Computed values

| Crystal | Symmetry | System | Functional | Result |
|---|---|---|---|---|
| β-NaFeO2-type ZnGeN2 | - | +1.2% biaxial strain in the (010) plane | SevenNet-0 (machine-learned potential) | energy relative to the unstrained structure 3.079 meV atom⁻¹; average of the two in-plane principal stresses (tension taken as positive) 3.476 GPa |
| LiMnSb2 | P4/nmm | on the lattice of MgMnSb2 | GGA-PBEsol | largest atomic spin magnetic moment 3.258 Bohr magnetons |
| Pd2SeS3 | Pc | +1.6% biaxial strain in the (001) plane | rev-vdW-DF2 | V/N 20 Å³/atom |
| InGa2AsSb2 | Cm | - | GGA-PBEsol | V/N 28 Å³/atom |